Calculated properties

YMn2Co2 (I4/mmm)
functional: MACE-MPA-0 (machine-learned potential)
volume per atom: 15.5 Å³ per atom